| Crystal | Space group | Case | Method | Result |
|---|---|---|---|---|
| W₃Cr₃C₂N₄ | P3m1 | using the Nb₃Cr₃C₂N₄ cell parameters | PBEsol+DMFT | max. long-lived d moment (PM state) 2.770 μB; largest instantaneous d-shell magnetic moment 3.032 μB |
| Sc₃CoAg₂ | P4/mmm | (001) plane strained biaxially by +1.5% | PBEsol+DMFT | max. long-lived d moment (PM state) 0.350 μB; largest instantaneous d-shell magnetic moment 1.459 μB; quasiparticle mass enhancement 1/Z 1.204 |
| MgNi2TaO6 | R3 | - | PBEsol+DMFT | max. long-lived d moment (PM state) 1.419 μB; largest instantaneous d-shell magnetic moment 1.699 μB; quasiparticle mass enhancement 1/Z 5.288 |
| BaSrAgCuO₄ | Pmmm | +1.2% shear deformation between [100] and [001] | PBEsol+DMFT | max. long-lived d moment (PM state) 0.015 μB; largest instantaneous d-shell magnetic moment 0.392 μB; quasiparticle mass enhancement 1/Z 1.005 |
| CoTiN₂ | P3m1 | - | PBEsol+DMFT | max. long-lived d moment (PM state) 0.653 μB; largest instantaneous d-shell magnetic moment 1.703 μB; quasiparticle mass enhancement 1/Z 1.812 |
| SnMnS3 | P21/m | - | PBEsol+DMFT | max. long-lived d moment (PM state) 2.855 μB; largest instantaneous d-shell magnetic moment 3.148 μB |
| KLaFeCl₆ | P312 | using the KYFeCl₆ cell parameters | PBEsol+DMFT | max. long-lived d moment (PM state) 3.866 μB; largest instantaneous d-shell magnetic moment 3.885 μB |
| LiAgCu₄Ga₂S₈ | Amm2 | - | PBEsol+DMFT | max. long-lived d moment (PM state) 0.038 μB; largest instantaneous d-shell magnetic moment 0.484 μB; quasiparticle mass enhancement 1/Z 1.026 |
| Fe₃Al | Fm3̄m | uniaxial strain ∥ [111]: -2.4% | PBEsol+DMFT | max. long-lived d moment (PM state) 2.183 μB; largest instantaneous d-shell magnetic moment 2.519 μB |
| CoRhPtNi | Pmmm | - | PBEsol+DMFT | max. long-lived d moment (PM state) 1.211 μB; largest instantaneous d-shell magnetic moment 1.782 μB; quasiparticle mass enhancement 1/Z 2.195 |
| Ba₄NiBiO₈ | Cmmm | - | PBEsol+DMFT | max. long-lived d moment (PM state) 0.566 μB; largest instantaneous d-shell magnetic moment 1.305 μB; quasiparticle mass enhancement 1/Z 2.180 |
| PbCu₂O₃ | Cmmm | using the CaCu₂O₃ cell parameters | PBEsol+DMFT | max. long-lived d moment (PM state) 0.767 μB; largest instantaneous d-shell magnetic moment 0.912 μB |
| LaCoSiP | P4/nmm | - | PBEsol+DMFT | max. long-lived d moment (PM state) 0.276 μB; largest instantaneous d-shell magnetic moment 1.380 μB; quasiparticle mass enhancement 1/Z 1.369 |
| LaLuCu₂O₆ | R32 | external pressure of 12 GPa | PBEsol+DMFT | max. long-lived d moment (PM state) 0.094 μB; largest instantaneous d-shell magnetic moment 0.946 μB; quasiparticle mass enhancement 1/Z 1.300 |
| SnVS₄ | R3m | - | PBEsol+DMFT | max. long-lived d moment (PM state) 0.665 μB; largest instantaneous d-shell magnetic moment 1.878 μB; quasiparticle mass enhancement 1/Z 1.598 |
| RuAg₂Cu₃ | P3m1 | (0001) plane strained biaxially by -1.2% | PBEsol+DMFT | max. long-lived d moment (PM state) 0.409 μB; largest instantaneous d-shell magnetic moment 1.574 μB; quasiparticle mass enhancement 1/Z 1.302 |